| Compound | Symmetry | Functional | Result |
|---|---|---|---|
| Sn12Ge3IrO31F | Fmm2, No. 42 | HSE | magnetic moment 0.00 μB/atom |
| MgMnO4 | P-1, No. 2 | HSE | theoretical minimum direct band gap 1.19 eV |